First-principles data

PBE run on ordered Zn0.5Hg0.5Se0.5Te0.5 [#160], ε_biax = -1.5% in the (10-10) plane finished: energy difference ΔE with respect to the unstrained lattice = 3.521 meV/atom, average in-plane stress (tensile positive) = -1.125 GPa
PBE run on ordered NaTa0.5Nb0.5O3 [#146], ε_biax = -2% in the (0001) plane finished: energy difference ΔE with respect to the unstrained lattice = 9.953 meV/atom, average in-plane stress (tensile positive) = -5.879 GPa
PET-MAD-S 1.6 (machine-learned potential) run on ZrNb5N6 [#155], ε_biax = +3% in the (10-10) plane finished: energy difference ΔE with respect to the unstrained lattice = 32.59 meV/atom, average in-plane stress (tensile positive) = 15.91 GPa
GFN1-xTB (tight binding) run on Ga3PAs2 [Cc], +2.25% biaxial strain in the (010) plane finished: energy difference ΔE with respect to the unstrained lattice = 8.614 meV/atom, average in-plane stress (tensile positive) = 2.578 GPa
PET-OMAD-S (machine-learned potential) run on Sn2Cd2Se3Te [Pmmm], +2.25% biaxial strain in the (001) plane finished: energy difference ΔE with respect to the unstrained lattice = 7.116 meV/atom, average in-plane stress (tensile positive) = 1.980 GPa
PBEsol run on Sr2ZrSnO6 [#87], ε_biax = +0.75% in the (001) plane finished: energy difference ΔE with respect to the unstrained lattice = 1.201 meV/atom, average in-plane stress (tensile positive) = 2.094 GPa
MACE-MPA-0 (machine-learned potential) run on Mn2Co3Ni3 [#115], uniaxial strain ∥ [001]: -1% finished: energy difference ΔE with respect to the unstrained lattice = 0.608 meV/atom, stress along the uniaxial loading direction (positive for tension) = -1.666 GPa
GFN1-xTB (tight binding) run on ordered Si0.5Ge0.375Sn0.125 [#8], uniaxial strain ∥ [010]: +1.6% finished: energy difference ΔE with respect to the unstrained lattice = 1.853 meV/atom, stress along the uniaxial loading direction (positive for tension) = 1.514 GPa
PBEsol run on K2Zn6O7 [P42/mnm], +1.5% biaxial strain in the (100) plane finished: energy difference ΔE with respect to the unstrained lattice = 1.062 meV/atom, average in-plane stress (tensile positive) = 1.819 GPa
PBEsol run on Sn3PbS2Se2, nanosheet, +0.75% in-plane biaxial strain finished: energy difference ΔE with respect to the unstrained lattice = 0.887 meV/atom, average in-plane stress (tensile positive) = 0.446 N/m
PET-OMAD-S (machine-learned potential) run on AgAlSeTe [#9], -3.6% biaxial (001) strain at constant perpendicular cell length finished: energy difference ΔE with respect to the unstrained lattice = 26.01 meV/atom, average in-plane stress (tensile positive) = -4.336 GPa
Stillinger-Weber (force field) run on ordered Cd0.5Zn0.5S0.5Se0.5 [#8], +3% biaxial (010) strain at constant perpendicular cell length finished: energy difference ΔE with respect to the unstrained lattice = 20.59 meV/atom, average in-plane stress (tensile positive) = 4.412 GPa
PBE run on CdInAlO4 [#160], uniaxial strain ∥ [0001]: -1% finished: energy difference ΔE with respect to the unstrained lattice = 0.750 meV/atom, stress along the uniaxial loading direction (positive for tension) = -1.796 GPa
PBEsol run on BaPbZr2O6 [#123], uniaxial [001] strain of +1.6%, laterally clamped finished: energy difference ΔE with respect to the unstrained lattice = 3.423 meV/atom, stress along the uniaxial loading direction (positive for tension) = 4.760 GPa
LDA run on InGa3N4 [P3m1], -0.5% biaxial strain in the (0001) plane finished: energy difference ΔE with respect to the unstrained lattice = 0.711 meV/atom, average in-plane stress (tensile positive) = -1.885 GPa
RPBE+D3 run on ordered MgSn0.5Ge0.5O3 [#146], under +1.5% shear between [0001] and [11-20] (remark: doubtful: it includes the strain energy of another functional's geometry) finished: energy difference ΔE with respect to the unstrained lattice = 0.543 meV/atom
PBEsol run on WO3 [#221], uniaxial strain ∥ [111]: +2.4% finished: energy difference ΔE with respect to the unstrained lattice = 4.592 meV/atom, stress along the uniaxial loading direction (positive for tension) = 4.643 GPa
rigid-ion Morse (force field) run on ZrSi2O6 [C222], -1% uniaxial strain along [010] finished: energy difference ΔE with respect to the unstrained lattice = 0.319 meV/atom, stress along the uniaxial loading direction (positive for tension) = -0.551 GPa
SevenNet-l3i5 (machine-learned potential) run on monoclinic K2SnBr6, ε_biax = -1% in the (001) plane (remark: doubtful: it relaxed to a cell whose proportions differ from the given one's by over 8%) finished: energy difference ΔE with respect to the unstrained lattice = 0.130 meV/atom, average in-plane stress (tensile positive) = -0.056 GPa
SCAN run on KBiHf2O6 [#25], uniaxial strain ∥ [010]: +1.5% finished: energy difference ΔE with respect to the unstrained lattice = 1.958 meV/atom, stress along the uniaxial loading direction (positive for tension) = 3.172 GPa
PBE run on FeSi-type RuSi [#198], -2.25% biaxial (001) strain at constant perpendicular cell length finished: energy difference ΔE with respect to the unstrained lattice = 21.88 meV/atom, average in-plane stress (tensile positive) = -11.97 GPa
PET-OMat-S+D3(BJ) (machine-learned potential) run on ordered WS0.5Se1.5 [#12], under +3% shear between [010] and [100] finished: energy difference ΔE with respect to the unstrained lattice = 0.916 meV/atom, τ_shear = 0.491 GPa
LDA run on rutile GeO2 [P42/mnm], +1.5% uniaxial strain along [001], other dimensions held finished: energy difference ΔE with respect to the unstrained lattice = 3.412 meV/atom, stress along the uniaxial loading direction (positive for tension) = 7.915 GPa
MACE-MPA-0 (machine-learned potential) run on Ni4Zn [#166], uniaxial [0001] strain of -2.4%, laterally clamped finished: energy difference ΔE with respect to the unstrained lattice = 7.169 meV/atom, stress along the uniaxial loading direction (positive for tension) = -8.679 GPa